Computed values

cubic aluminum phosphide, substitutional vanadium impurity at the aluminum site, dopant-favourable growth limit, (Δμ_V, Δμ_Al) = (-1.72, -1.37) eV with respect to the elements by r2SCAN with HSE06 band edges (remark: not checked against measurements) → formation energy with Fermi level at valence band top (charge +2) 1.10 eV, formation energy with Fermi level at valence band top (charge +1) 1.08 eV, formation energy with Fermi level at valence band top (charge 0) 1.51 eV, formation energy with Fermi level at valence band top (charge -1) 3.72 eV, formation energy with Fermi level at valence band top (charge -2) 6.83 eV, formation energy with Fermi level in mid gap 1.51 eV